Calculated properties

gaseous isopropoxodimethylaluminium dimer ([AlMe2(OiPr)]2), C atom (bonded to H, O and 2 C; one of 2 alike), single molecule in vacuum by RPBE ΔSCF on r2SCAN+rVV10 geometries (remark: its lab check passed, but lacked some of these elements) → core-level C 1s binding energy (from the vacuum level, calibrated to one measured line) 292.30 eV, core-level C 1s binding-energy shift (relative to C bonded to 4 H in gaseous CH4) 1.46 eV
a-SiO2 (4.1 OH/nm²), reaction [C11H19O2]* + RuO4 → [C11H19O2]O2RuO2* at a full inhibitor layer of 2,2,6,6-tetramethyl-3,5-heptanedione (enol) (bound by Hthd + OH* → C11H19O2* + H2O; 1.4 per nm²), A = 1.45 nm² per cell by r2SCAN+rVV10 (remark: one patch of a glass that a learned potential made; the reference layer relaxed to a lower form; the slab has a lower form) → reacting C-O distance at the transition state (shorter of two) 2.06 Å, reacting C-O distance at the transition state (longer of two) 2.09 Å
2H-tungsten disulfide, V_S–N_S complex, 2H polytype, at the measured lattice, charge +1, atom: N with 3 W at 1.94 Å, part of the defect by r2SCAN → Bader charge of N (ground state) -1.36 e
hydrogen-passivated silicon (110) surface outside the reaction site, reaction SiH3* → SiH* + H2(g) (elimination from an adsorbed fragment; the group's H leaves with one of its own H atoms) at two bonded surface atoms (Ge-SiH3 and Ge-H), A = 1.25 nm² per surface cell by RPBE//r2SCAN+rVV10 (remark: not checked against measurements) → activation barrier 2.05 eV, reverse barrier (from the adsorbed products) 0.26 eV
CH3C(O)NCH* + O* → CH3C(O)NC* + OH* step on the (10-15) surface of Ru by optB88-vdW//rev-vdW-DF2 (remark: the same calculation in rev-vdW-DF2 missed its lab check) → activation barrier from the separately adsorbed reactants 1.42 eV
gaseous PbOF2, name: difluorooxolead by ωB97M-V//ωB97X-D3(BJ) → change in the cation's energy on relaxing from the neutral's geometry -0.30 eV, change in the anion's energy on relaxing from the neutral's geometry -1.59 eV
Ge-doped m-ZrO2 (P21/c), 6.25 cat% Ge, epitaxially strained to the (001) plane of the polar phase at +3% biaxial strain, in its own lowest-energy orientation, single Zr30Ge2O64 SQS by r2SCAN+rVV10 → monoclinic angle 98.9 degrees, volume per cation site 35.56 Å³, mean in-plane stress (positive if tensile) 4.8 GPa
p(2×1)-O/Mo(110) (0.5 ML, threefold hollow), Br atom (bonded to Hf, and to Mo of the surface) of intact adsorbed HfBr4, surface coverage 0.89 nm⁻² by PBEsol ΔSCF on r2SCAN+rVV10 geometries (remark: its lab check passed, but had no case like this; partly dissociated, with a bond stretched by over 18%) → core-level Br 3d5/2 binding energy (from the Fermi level, calibrated to one measured line) 69.21 eV
bare W(110) vs. amorphous Si3N4 (4.3 nm⁻² NH2, 4.3 nm⁻² NH), initial uptake of HfCl4 after the inhibitor diethyl disulfide (100 Pa; a full layer wherever it stays), precursor pressure of 10 Pa by transition-state theory on r2SCAN+rVV10 (no better than guessing on published processes) (remark: this method missed its lab check on sticking probabilities; first steps on ideal surfaces, not a film's selectivity; one patch of a glass that a learned potential made; the limits are for a further step that takes 1 s or no time; the slab has a lower form; this approach missed its lab check on selectivity; uptake on Si3N4 may be too high; uptake on W(110) is rough) → lower limit of log10 of the uptake rate on W(110) over that on Si3N4 (150 °C) -11.5, lower limit of log10 of the uptake rate on W(110) over that on Si3N4 (250 °C) -12.8, lower limit of log10 of the uptake rate on W(110) over that on Si3N4 (350 °C) -13.6, upper limit of log10 of the uptake rate on W(110) over that on Si3N4 (150 °C) -4.6, upper limit of log10 of the uptake rate on W(110) over that on Si3N4 (250 °C) -4.6, upper limit of log10 of the uptake rate on W(110) over that on Si3N4 (350 °C) -4.5
amorphous Si3N4 with 4.3 NH2 and 4.3 NH per nm², reaction Ru(chd)(CO)3 → RuC9H8O3(NH2)* (in which the surface's Si-N bond parts, with what it took from the surface in brackets; Ru(chd)(CO)3 = tricarbonyl(1,3-cyclohexadiene)ruthenium) at a full inhibitor layer of acetylacetone (enol) (bound by Hacac + NH2* → C5H7O2* + NH3; 3.4 per nm²), less one molecule per cell,, 1.16 nm² cell by rev-vdW-DF2//r2SCAN+rVV10 (remark: not checked against measurements; a lower path may exist; its edge-sharing tetrahedra may be unusually reactive; one patch of a glass that a learned potential made; the slab has a lower form) → transition-state energy (relative to the separated reactants) 1.08 eV, activation barrier (from the adsorbed state) 1.76 eV, shift of the transition-state energy by the inhibitor (inhibited less uninhibited surface, each at its best site) 0.14 eV
Ge(100) (2×1) reconstructed surface with every dimer atom capped by one H, reaction Ge-H* + BCl3 → Ge-BCl2* + HCl, A = 1.28 nm² per cell by r2SCAN+rVV10 → length of the new B-Ge bond in the product 2.04 Å
As(OEt)3 adsorbed on bare Cu(111), adsorbed without dissociation, 0.67/nm² by r2SCAN+rVV10 (remark: at best metastable, as a reacted form is lower in r2SCAN+rVV10) → shortest bond from adsorbate As to surface Cu 2.32 Å, shortest bond from adsorbate O to surface Cu 2.20 Å, largest change in As-O bond length on adsorption 0.030 Å, largest change in C-O bond length on adsorption 0.014 Å
dissociative electron attachment to gas-phase IrO2Br2 yielding IrOBr2⁻ + O by ωB97M-V//ωB97X-D3(BJ) (remark: not checked against measurements; unsure, as CCSD(T) disagrees) → thermochemical threshold energy at 0 K 0.06 eV
amorphous Ru60W15N25, melt-quenched by r2SCAN on PBEsol geometries (remark: a learned potential made the glass) → density of states at the Fermi level 0.67 states/(eV atom)
defective monoclinic Hf0.5Zr0.5O2 (P21/c) containing non-charge-compensated O vacancies, 1.56% of O sites, epitaxially strained to the (111) plane of the polar phase at 0% biaxial strain, in its own lowest-energy orientation, single Hf16Zr16O63 SQS by LDA (remark: not checked against measurements; the monoclinic phase is strongly distorted) → shortest edge of the pseudocubic cell 5.027 Å, middle edge of the pseudocubic cell 5.140 Å, longest edge of the pseudocubic cell 5.332 Å
diamond cubic silicon (space group Fd-3m), H_i–C_i complex, 0 charge state, S = 1/2, symmetry close to C1 by DD-PBE0 on HSE06 geometries → net spin on all the C atoms 0.02 electrons, net spin on all the H atoms 0.00 electrons, net spin on all the Si atoms 0.98 electrons